First-principles data

Q: What does r²SCAN give for H_i near the Si<sub>3</sub>N<sub>4</sub>/GaN interface, both polar faces of GaN (3.7 Å into the GaN from interface 1, the Ga face, (0001), of GaN against Si3N4, bonded to 1 N at charge +1, bonded to 2 Ga at charge -1, Fermi level at the VBM of GaN, against H2 molecules) (remark: one site in one model; not checked against measurements)?
A: The ΔH<sub>f</sub> (q = +1) is -0.19 eV.

Task: estimate the r2SCAN+rVV10 result for a W vacancy near the interface of amorphous HfO2 on monolayer WS2 (3.1 Å into the monolayer WS2 from interface 2, at a site bonded to 6 S) (remark: one site in one model; a metastable level in HSE06; the carrier is trapped on other atoms nearby; the same calculation in HSE06 missed its lab check).
Answer: trap level E<sub>t</sub>(0/-1) measured from E<sub>V</sub> of the WS<sub>2</sub> monolayer 0.56 eV

Task: estimate the r²SCAN result for an ordered alloy with F substituting for 1 of 8 N atoms in TiN in Fm-3m (neutral Ti8N7F cell of symmetry Fm-3m, in tension along [100], other stresses relaxed).
Answer: d<sub>min</sub>(Ti–F) at peak stress (neighbor pairs of the unstrained lattice) 2.22 Å, maximum Ti–F bond length at peak stress (bonds as defined in the unstrained crystal) 2.72 Å, d<sub>min</sub>(Ti–N) at peak stress (neighbor pairs of the unstrained lattice) 1.96 Å and maximum Ti–N bond length at peak stress (bonds as defined in the unstrained crystal) 2.41 Å

Q: What does r2SCAN on HSE06 geometries give for substitutional Ru in diamond (C) (charge +1, spin 1/2, about D2d symmetry, nucleus: C with 4 C at 1.53 to 1.54 Å, 5.05 Å from the atom with the most spin, mean of 4 alike) (remark: not a gapped ground state in this method)?
A: The Voronoi spin population of the atom is 0.004 electrons.

Q: What does HSE give for a pair made of an Y-for-Ca substitution and a F monovacancy in alpha-CaF<sub>2</sub> (energetically preferred configuration in each charge state) (remark: not checked against measurements)?
A: The change in defect formation energy at -1.5% volumetric strain under hydrostatic deformation, charge state 0 is 21 meV, the change in defect formation energy at +1.5% volumetric strain under hydrostatic deformation, charge state 0 is -23 meV, the strain-induced change in formation energy of the defect in charge state 0, most favourable orientation, (001) biaxial strain of -2% is 36 meV, the strain-induced change in formation energy of the defect in charge state 0, most favourable orientation, (001) biaxial strain of +2% is -51 meV, the formation enthalpy change of the defect in charge state 0 with uniaxial loading along [110] to -1% strain, preferred orientation is 2 meV and the formation enthalpy change of the defect in charge state 0 with uniaxial loading along [110] to +1% strain, preferred orientation is -10 meV.

Task: estimate the optB88-vdW//rev-vdW-DF2 result for the dissociation of adsorbed SiH<sub>3</sub>Br into adsorbed SiH<sub>2</sub>Br and H on Si/Ti-terminated C54 TiSi<sub>2</sub>(131) (a < b < c setting) (remark: not checked against measurements).
Answer: energy change of the surface reaction, each species adsorbed on its own -0.31 eV

Q: What does optB88-vdW on rev-vdW-DF2 geometries give for an ordered monolayer of the carboxylic acid C12H22O2 (R-COOH → RCOO* + ½ H2, R = undec-10-enyl) on unmodified platinum (111) (2-molecule cell, 4.28 molecules/nm²) (remark: not checked against measurements; noisy by about 0.05 eV)?
A: The bare-surface work function Φ<sub>0</sub> is 6.00 eV.

Task: estimate the HSE06 on r2SCAN+rVV10 geometries result for wurtzite AlN with 33.3% Y on the cation sublattice (Al<sub>32</sub>Y<sub>16</sub>N<sub>48</sub> SQS (one configuration), (0001) film strained biaxially by +2%, homogeneous +P to -P or reverse switching through the layered hexagonal structure).
Answer: calculated energy band gap (at the transition state) 2.53 eV

Task: estimate the RPBE//rev-vdW-DF2 result for the HF adsorbate on the Al/Ru-terminated RuAl(110) facet (remark: the same calculation in rev-vdW-DF2 missed its lab check on binding energies).
Answer: free energy of adsorption with harmonic vibrational contributions at 200 °C and 10 Pa 0.87 eV, free energy of adsorption with harmonic vibrational contributions at 300 °C and 10 Pa 1.06 eV and free energy of adsorption with harmonic vibrational contributions at 400 °C and 10 Pa 1.25 eV

Q: What does r²SCAN give for an O vacancy near the interface of amorphous Al2O3 on bixbyite In2O3(001) (7.2 Å into the bixbyite In2O3 from interface 2, at a site bonded to 4 In, Fermi level at the VBM of bixbyite In2O3, against O2 molecules) (remark: one site in one model; not checked against measurements)?
A: The ΔH<sub>f</sub> (q = +2) is 0.19 eV, the ΔH<sub>f</sub> (q = +1) is 2.12 eV and the ΔH<sub>f</sub> (q = 0) is 4.19 eV.

Task: estimate the LAK on r2SCAN geometries result for an O atom (bonded to 3 In and 1 Zn; 2.71 Å from the defect) at an O vacancy holding one H (charge -1; as H on metal; the missing O was bonded to 3 In and 1 Zn; nearest metals In at 2.0 Å, In at 2.1 Å, Zn at 2.4 Å, Zn at 3.2 Å and Zn at 3.2 Å) in amorphous In-Ga-Zn oxide (In:Ga:Zn = 2:1:3) (remark: such values missed their lab check; a learned potential made the glass; it may ionize in a larger cell; metals trap two of the electrons, and in HSE06 such forms are almost never as stable as charge +1; includes a lasting rearrangement of the glass).
Answer: ¹⁷O C_Q 2.38 MHz

Q: What does HSE give for a pair made of a Ge-for-Al substitution and a Ti-for-Al substitution in AlN (charge +1, spin 1/2, about Cs symmetry, nucleus: Al with 4 N at 1.88 to 1.91 Å, 3.02 Å from the atom with the most spin)?
A: The ²⁷Al nuclear quadrupole coupling constant (NQCC) is -2.23 MHz, the quadrupolar asymmetry parameter η<sub>Q</sub> is 0.62, the Voronoi spin population of the atom is 0.005 electrons, the l = 0 projected spin population in the atom's PAW sphere is 0.002 electrons, the PAW-sphere p spin population of the atom is 0.001 electrons and the atomic d spin population ρ<sub>d</sub> (PAW sphere) is 0.001 electrons.

Q: What does PW6B95-D3(BJ)//ωB97X-D3(BJ) give for an intermediate of the gas-phase ligand exchange Ru(CH3)Cp(CO)2 + AlCl3 → Ru(CH3)Cl(CO)2 + AlCpCl2 (singlet, with both the reactant and the product bonds) (remark: not checked against measurements)?
A: The relative enthalpy at 298 K (vs. separated reactants) is -24.8 kJ/mol.

Q: What does rev-vdW-DF2 with spin-orbit coupling give for 6-layer WSe<sub>2</sub> in the AbA/BcB/AbA/BcB/CaC/BcB stacking order (registry given bottom first, anions in caps) (remark: not checked against measurements)?
A: The calculated energy band gap is 0.87 eV.

Task: estimate the GGA-PBEsol result for α-In<sub>2</sub>Se<sub>3</sub>-type AlGaSeTe<sub>2</sub> monolayer, atomic planes Te/Al/Se/Ga/Te from bottom to top (polar form = fourfold metal below, reversed form = fourfold metal above, evaluated at the polar form's lattice) (remark: not checked against measurements; the polar form is unstable).
Answer: electrostatic potential offset of the upper vacuum from the lower vacuum 1.336 V

Task: estimate the r²SCAN result for an O atom (bonded to 2 In and 1 Zn; to 3 In and 1 Zn without the defect; 2.75 Å from the defect) at an O vacancy (charge +2; the missing O was bonded to 3 In; nearest metals In at 2.3 Å, In at 2.4 Å, In at 2.4 Å, In at 3.2 Å and In at 3.5 Å) in amorphous ternary oxide containing indium and zinc in a mole ratio of 5 to 1 (remark: such values missed their lab check; a learned potential made the glass).
Answer: ¹⁷O C_Q 5.01 MHz and η<sub>Q</sub> 0.40

Task: estimate the rev-vdW-DF2 result for adsorbed SiIN(CH<sub>3</sub>)<sub>2</sub> splitting into adsorbed N(CH<sub>3</sub>)<sub>2</sub> and SiI on tetragonal MoSi<sub>2</sub>(110) with Mo/Si termination (remark: this method missed its lab check; an adsorbate has partly split).
Answer: barrier height from the adsorbed reactant to the transition state 1.04 eV

Q: What does r²SCAN give for oxygen vacancy (V_O) close to the interface between amorphous ZrO<sub>2</sub> and amorphous Al<sub>2</sub>O<sub>3</sub> (within non-crystalline Al<sub>2</sub>O<sub>3</sub>, 0.1 Å from interface no. 1) (remark: one site in one model; one charge is only metastable; the glass itself may hold the carrier; the defect moves or rebonds away from this site; the same calculation in HSE06 missed its lab check)?
A: The ε(+1/-1) − E<sub>VBM</sub>, a-ZrO<sub>2</sub> is 4.21 eV.

Q: What does r²SCAN give for polar orthorhombic (Pca21) HfO2 with Ba on 6.25% of the cation sites and W on 6.25% of the cation sites (stress-free, one quasi-random Hf28Ba2W2O64 cell, single domain, axis 1 the long one and 3 along the polarization as counted from fluorite) (remark: not checked against measurements)?
A: The piezoelectric strain coefficient d33,f of a laterally clamped film, along c is -6.16 pm/V.

Q: What does r²SCAN give for O on P's site next to P on In's site in zinc-blende InP in F-43m (charge +3, C3v symmetry, atom: the defect's O, with 1 P as neighbours)?
A: The ω<sub>E</sub> (stiffest axis, all other atoms clamped) is 877 1/cm, the second-highest vibrational wavenumber from the single-atom partial Hessian (all other atoms frozen) is 224 1/cm and the Einstein-oscillator wavenumber ν̃_E for one atom vibrating along its axis of smallest force constant in an otherwise rigid lattice is 224 1/cm.

Task: estimate the RPBE result for a single Mg adatom at a close-packed step of W(110).
Answer: relative energy of the lower-edge step site (terrace = 0) -0.519 eV

Q: What does r²SCAN give for an added chlorine atom in amorphous W<sub>36</sub>Si<sub>14</sub>N<sub>50</sub> (strongest binding site per cell, averaged across cells) (remark: a most stable site has a host atom moved to another place, and a lower one may have been missed; a learned potential made the glass)?
A: The nearest-neighbour distance of Cl is 2.39 Å and the coordination number of Cl is 4.3.

Task: estimate the LAK on r2SCAN geometries result for a Zn atom (bonded to 4 O; 3.08 Å from the defect) at interstitial H (charge -1; as a hydroxyl; nearest metals Zn at 2.4 Å, Zn at 2.5 Å, Zn at 2.5 Å, Zn at 2.8 Å and Zn at 3.1 Å) in amorphous ternary oxide containing gallium and zinc in a mole ratio of 1 to 5 (remark: such values missed their lab check; a learned potential made the glass; it may ionize in a larger cell; metals trap two of the electrons, and in HSE06 such forms are almost never as stable as charge +1).
Answer: zinc-67 quadrupolar coupling C_Q 10.8 MHz

Task: estimate the r²SCAN result for a Ga atom (bonded to 4 O; 1.88 Å from the defect) at an O vacancy (charge +2; the missing O was bonded to 1 In and 2 Ga; nearest metals Ga at 1.9 Å, In at 2.2 Å, Ga at 2.3 Å, Ga at 3.2 Å and Ga at 3.3 Å) in amorphous ternary oxide containing indium and gallium in a mole ratio of 1 to 5 (remark: such values missed their lab check; a learned potential made the glass).
Answer: ⁷¹Ga quadrupole coupling constant (C_Q) 32.6 MHz and η<sub>Q</sub> 0.23